DFT results

Crystal & System & Functional & Remark & Reacting Si-C distance at the transition state [Å] & Reacting Hf-O distance at the transition state [Å] & Reacting Si-O distance at the transition state [Å] & Reacting Hf-C distance at the transition state [Å] \\
\hline
OH-terminated amorphous SiO$_2$ (4.1 OH nm⁻²) & reaction O-[C3H9Si]* + Hf(MeCp)2Me(OMe) → O-Hf(MeCp)2(OMe)* + [C3H9Si]Me (Hf(MeCp)2Me(OMe) = methoxo(methyl)bis(methylcyclopentadienyl)hafnium) at a full inhibitor layer of (dimethylamino)trimethylsilane (bound by SiMe3(NMe2) + H* → SiC3H9* + C2H7N; 2.8 per nm²), less one molecule per cell,, 1.45 nm² surface unit cell & r2SCAN+rVV10 & an unconfirmed saddle; one patch of a glass that a learned potential made; the slab has a lower form & 2.21 & 4.76 & 1.89 & 2.39 \\
OH-terminated amorphous HfO$_2$ (6.7 OH nm⁻²) & reaction O-[C3H9Si]* + Hf(MeCp)2Me(OMe) → O-Hf(MeCp)2(OMe)* + [C3H9Si]Me (Hf(MeCp)2Me(OMe) = methoxo(methyl)bis(methylcyclopentadienyl)hafnium) at a full inhibitor layer of (dimethylamino)trimethylsilane (bound by SiMe3(NMe2) + H* → SiC3H9* + C2H7N; 2.5 per nm²), less one molecule per cell,, 1.19 nm² surface unit cell & r2SCAN+rVV10 & an unconfirmed saddle; one patch of a glass that a learned potential made & 2.23 & 2.23 & 1.83 & 2.51 \\